Calculated properties

With r2SCAN, we obtain for Ti6CuGa2 [P-62m] an a of 7.292 Å, a lattice constant c of 3.140 Å, a volumetric mass density of 5.628 g/cm^3, a mean NN distance of 2.622 Å and a mean interatomic distance between gallium and its 9 nearest neighbouring atoms of 2.726 Å.